A (11-20) slab of MoV6 [R-3, no. 148] (11.1 Å thick film) was studied in vdW-DF-cx (remark: doubtful: it includes the strain energy of another functional's geometry), where its surface energy equals 3.24 J/m2.